Simulation summary

PBEsol gives La₄In₃ (R3̄, #148) a K0 of 49 GPa.

MACE-MPA-0 (machine-learned potential) gives Y₂Ir₃Rh (R3̄m, #166) a K0 of 183 GPa.

PBEsol gives Nb₅Pt₄Cu (P4/mmm, #123) a K0 of 238 GPa.

PBEsol predicts that Ta₃Nb₃Ga₂N₂ (Cm, #8) has a K0 of 231 GPa.